formula & symmetry & system & theory & result \\
\hline
Tl$_3$AsSe$_2$S & Cm, monoclinic & - & LAK & ΔE$_f$ -0.46 eV/atom \\
NaCl-type MgSe & - & (001) surface plane, 10.9 Å film & PET-OMAD-S (machine-learned potential) & surface energy 0.36 J m⁻² \\